| compound | system | functional | remark | result |
|---|---|---|---|---|
| amorphous SiO2 with a methylated surface, used as a model of SiOCH, having 2.8 Si-CH3 and 1.4 OH per square nanometer | reaction O-H* + RuCpEt(CO)2 → O-Ru(C5H5)(CO)2* + C2H6 (RuCpEt(CO)2 = dicarbonyl(cyclopentadienyl)(ethyl)ruthenium) at a full inhibitor layer of acetic acid (bound by AcOH + OH* → C2H3O2* + H2O; 0.7 per nm²), 1.45 nm² cell | optB88-vdW//r2SCAN+rVV10 | not checked against measurements; one patch of a glass that a learned potential made; the slab may have a lower form | E_TS − E(separated reactants) 1.43 eV; transition-state energy relative to the adsorbed state 2.18 eV; inhibitor-induced shift in transition-state energy (inhibited minus uninhibited surface, each at its best site) 0.86 eV; ΔE_rxn (separated reactants → adsorbed products) -0.41 eV; net reaction energy with reactants and products at infinite separation -0.06 eV |
| clean W(110) surface | reaction [S]* + HfCl4 → Cl* + [S]HfCl3* at a full inhibitor layer of benzenethiol (bound by PhSH → C6H5* + S* + ½ H2; 2.0 per nm²), 1.48 nm² cell | r2SCAN+rVV10 | not checked against measurements | E_TS − E(separated reactants) -1.17 eV; transition-state energy relative to the adsorbed state 0.14 eV; ΔE_rxn (separated reactants → adsorbed products) -1.29 eV; net reaction energy with reactants and products at infinite separation 3.69 eV |
| bare Ru(0001) | reaction [C2H3O2]* + HfCp(OMe)3 → OMe* + [C2H3O2]Hf(C5H5)(OMe)2* (HfCp(OMe)3 = (cyclopentadienyl)trimethoxohafnium) at a full inhibitor layer of acetic acid (bound by AcOH → C2H3O2* + ½ H2; 7.6 per nm²), 1.57 nm² cell | rev-vdW-DF2//r2SCAN+rVV10 | not checked against measurements; from a constrained structure, not a true saddle; its electronic state is in doubt | E_TS − E(separated reactants) 4.94 eV; transition-state energy relative to the adsorbed state 5.38 eV |
| amorphous Si3N4 with 4.3 NH2 and 4.3 NH per nm² | reaction N-H* + HfCp(NMe2)3 → N-Hf(C5H5)(NMe2)2* + HNMe2 (HfCp(NMe2)3 = (cyclopentadienyl)tris(dimethylamido)hafnium) at a full inhibitor layer of hexafluoroacetylacetone (enol) (bound by Hhfac + NH2* → C5HO2F6* + NH3; 1.7 per nm²), less one molecule per cell,, 1.16 nm² cell | HSE06-D3(BJ)//r2SCAN+rVV10 | not checked against measurements; its edge-sharing tetrahedra may be unusually reactive; one patch of a glass that a learned potential made; the slab has a lower form | E_TS − E(separated reactants) -0.45 eV; transition-state energy relative to the adsorbed state 0.69 eV; inhibitor-induced shift in transition-state energy (inhibited minus uninhibited surface, each at its best site) 0.14 eV; ΔE_rxn (separated reactants → adsorbed products) -1.09 eV; net reaction energy with reactants and products at infinite separation -0.80 eV |
| amorphous Al2O3 with 7.2 OH/nm² | reaction [C2H3O2]* + Ru(EtCp)2 → EtCp* + [C2H3O2]Ru(EtCp)* (Ru(EtCp)2 = bis(ethylcyclopentadienyl)ruthenium) at a full inhibitor layer of acetic acid (bound by AcOH + OH* → C2H3O2* + H2O; 5.4 per nm²), less one molecule per cell,, 1.11 nm² cell | rev-vdW-DF2//r2SCAN+rVV10 | not checked against measurements; from a constrained structure, not a true saddle; one patch of a glass that a learned potential made; the reference layer relaxed to a lower form; the slab has a lower form | E_TS − E(separated reactants) 3.53 eV; transition-state energy relative to the adsorbed state 4.32 eV |
| amorphous HfO2 with 6.7 OH/nm² | reaction O-H* + HfCpCl3 → O-Hf(C5H5)Cl2* + HCl (HfCpCl3 = trichloro(cyclopentadienyl)hafnium) at a full inhibitor layer of bis(dimethylamino)dimethylsilane (bound by SiMe2(NMe2)2 + H* → SiC4H12N* + C2H7N; 1.7 per nm²), less one molecule per cell,, 1.19 nm² cell | optB88-vdW//r2SCAN+rVV10 | not checked against measurements; from a constrained structure, not a true saddle; one patch of a glass that a learned potential made | E_TS − E(separated reactants) -0.91 eV; transition-state energy relative to the adsorbed state 0.39 eV; inhibitor-induced shift in transition-state energy (inhibited minus uninhibited surface, each at its best site) 0.28 eV |